Crystal & Symmetry & Case & Theory & Calculated band gap [eV] \\
\hline
indium gallium aluminum nitride (InGa₃Al₄N₈) & P3m1, #156 & P = 6 GPa & DFT-LDA & 1.52 \\